monoclinic CdTeI [C2/m] was studied in DFT-r2SCAN, where its theoretical least direct gap equals 1.66 eV.